Simulation summary

MACE-MPA-0 (machine-learned potential) predicts that K4Pt2Te3Se in Cm (+1.6% biaxial strain in the (100) plane, other dimensions held) has a strain energy of 3.575 meV atom⁻¹ and a mean biaxial stress (tension positive) of 1.075 GPa.

PET-OMat-S (machine-learned potential) predicts that pyrite-type palladium diselenide (shear strain of +5.4% between the [110] and [001] directions) has a strain energy of 3.448 meV atom⁻¹ and a shear stress component of 1.032 GPa.

MEAM (force field) gives NiPt in #38 (+1% strain along [001], no Poisson relaxation) a strain energy of 1.407 meV atom⁻¹ and an axial stress under uniaxial loading (tensile positive) of 3.392 GPa.

GGA-PBEsol gives BaNbP₂O₈ in #164 (shear strain of +1.12% between the [0001] and [11̄00] directions) a strain energy of 0.240 meV atom⁻¹ and a shear stress component of 0.473 GPa.

SevenNet-l3i5 (machine-learned potential) gives Sr3Ta2TiO9 in P-3m1 (-1.6% uniaxial strain along [11-20]) a strain energy of 1.782 meV atom⁻¹ and an axial stress under uniaxial loading (tensile positive) of -2.720 GPa.

MACE-MPA-0 (machine-learned potential) predicts that Sc₃Ru₂Ga in #123 ((001) biaxial strain, ε = -1%) has a strain energy of 2.439 meV atom⁻¹ and a mean biaxial stress (tension positive) of -2.285 GPa.

r²SCAN gives CaOF in #12 ((001) biaxial strain, ε = +2.4%) a strain energy of 6.615 meV atom⁻¹ and a mean biaxial stress (tension positive) of 3.283 GPa.

PET-MAD-S 1.6 (machine-learned potential) predicts that Ir8Te5S7 in P1 (+1.2% biaxial strain in the (001) plane) has a strain energy of 5.181 meV atom⁻¹ and a mean biaxial stress (tension positive) of 3.491 GPa.

CHGNet 0.3.0 (machine-learned potential) gives Fe3CoMn2 in C2/m (-0.8% biaxial strain in the (001) plane) a strain energy of 0.969 meV atom⁻¹ and a mean biaxial stress (tension positive) of -1.936 GPa.

PET-OMAD-S (machine-learned potential) gives Pb₅CdSeTe₅ in #156 (biaxially strained by -2.4% in the (0001) plane, cell otherwise fixed) a strain energy of 10.93 meV atom⁻¹ and a mean biaxial stress (tension positive) of -2.481 GPa.

r²SCAN gives PbHg₃SSe₃ in #156 ((0001) biaxial strain, ε = -1.5%) a strain energy of 3.214 meV atom⁻¹ and a mean biaxial stress (tension positive) of -1.096 GPa.

r²SCAN predicts that cadmium oxide in #225 ((001) biaxial strain, ε = -2%) has a strain energy of 7.882 meV atom⁻¹, a mean biaxial stress (tension positive) of -5.106 GPa and a N(E) within ~0.2 eV of EF of 0.038 states/eV per atom.

GGA-PBEsol gives ScAuAl in #190 ((101̄0) biaxial strain, ε = +1.6%) (remark: doubtful: the k-mesh, or the interpolation on it, may be too coarse) a strain energy of 5.080 meV atom⁻¹.

GGA-PBEsol gives MgBi2O6 in P42/mnm (+3% uniaxial strain along [110], other dimensions held) a strain energy of 8.772 meV atom⁻¹ and an axial stress under uniaxial loading (tensile positive) of 7.464 GPa.

GGA-PBEsol predicts that CuIn₂Bi in #160 ((0001) biaxial strain, ε = -1.2%) (remark: doubtful) has a strain energy of 1.711 meV atom⁻¹.

PET-OMAD-S (machine-learned potential) gives D019 MoIr₃ (+1.5% uniaxial deformation along [11̄00]) a strain energy of 4.689 meV atom⁻¹ and an axial stress under uniaxial loading (tensile positive) of 6.781 GPa.

SevenNet-0 (machine-learned potential) predicts that In₈As₇Sb in #146 (+3% uniaxial deformation along [112̄0]) has a strain energy of 2.800 meV atom⁻¹ and an axial stress under uniaxial loading (tensile positive) of 1.066 GPa.

OFR2 predicts that RbMgCuTe2 in I-4m2 (+2% uniaxial strain along [110]) has a strain energy of 0.930 meV atom⁻¹ and an axial stress under uniaxial loading (tensile positive) of 0.471 GPa.

rev-vdW-DF2 gives Zr₂TiSn₂Se₁₀ in #156 (-0.8% uniaxial deformation along [11̄00]) a strain energy of 0.523 meV atom⁻¹ and an axial stress under uniaxial loading (tensile positive) of -0.785 GPa.

PET-OMat-S (machine-learned potential) predicts that rock-salt gallium nitride in #225 (biaxially strained by +1.5% in the (110) plane, cell otherwise fixed) has a strain energy of 6.826 meV atom⁻¹ and a mean biaxial stress (tension positive) of 7.194 GPa.

PET-OMat-S (machine-learned potential) gives TiTaIrNi₅ in #25 (biaxially strained by -1.5% in the (010) plane, cell otherwise fixed) a strain energy of 9.115 meV atom⁻¹ and a mean biaxial stress (tension positive) of -8.107 GPa.

r²SCAN gives MnNi₅ in #189 ((0001) biaxial strain, ε = -2.25%) (remark: doubtful) a strain energy of 14.96 meV atom⁻¹ and a mean biaxial stress (tension positive) of -10.25 GPa.

r²SCAN gives RbAuF₆ in #148 (biaxially strained by +1% in the (0001) plane, cell otherwise fixed) a strain energy of -0.214 meV atom⁻¹ and a mean biaxial stress (tension positive) of 0.485 GPa.

MACE-MPA-0 (machine-learned potential) predicts that Hf3FeCo2 in P-3m1 (+4.5% shear strain between [11-20] and [1-100]) has a strain energy of 6.188 meV atom⁻¹ and a shear stress component of 2.823 GPa.

GGA-PBEsol predicts that Ir2Rh4Al3Ga3 in Pmmm (+0.8% uniaxial strain along [100]) has a strain energy of 0.463 meV atom⁻¹ and an axial stress under uniaxial loading (tensile positive) of 1.148 GPa.

rev-vdW-DF2 gives MoSeTe in #8 ((100) biaxial strain, ε = -1%) a strain energy of 2.716 meV atom⁻¹ and a mean biaxial stress (tension positive) of -1.826 GPa.

GGA-PBEsol predicts that CdGaSbS in #160 ((112̄0) biaxial strain, ε = -1.5%) has a strain energy of 4.362 meV atom⁻¹ and a mean biaxial stress (tension positive) of -1.626 GPa.

PET-MAD-S 1.6+D3(BJ) (machine-learned potential) gives Mg2CdZnTe4 in I-42m (-1% biaxial strain in the (001) plane) a strain energy of 0.903 meV atom⁻¹ and a mean biaxial stress (tension positive) of -0.441 GPa.

SevenNet-0 (machine-learned potential) gives Hf₅Ga₃ in #193 (biaxially strained by +1.6% in the (0001) plane, cell otherwise fixed) a strain energy of 8.937 meV atom⁻¹ and a mean biaxial stress (tension positive) of 4.318 GPa.

SevenNet-0 (machine-learned potential) predicts that HfZrCdC in Amm2 (+3.38% shear strain between [100] and [010]) has a strain energy of 2.597 meV atom⁻¹ and a shear stress component of 1.391 GPa.

PET-OMat-S (machine-learned potential) gives Cu₃AsSe₄ in #215 (-3% uniaxial deformation along [001]) a strain energy of 2.035 meV atom⁻¹ and an axial stress under uniaxial loading (tensile positive) of -0.965 GPa.

PET-OMat-S (machine-learned potential) predicts that Y3SiN in Cmcm (-0.5% biaxial strain in the (001) plane) has a strain energy of 0.431 meV atom⁻¹ and a mean biaxial stress (tension positive) of -0.636 GPa.